Computed values

## Ca₄PCl₅ (C2/m)
HSE06 hybrid DFT results
calculated band gap: 2.78 eV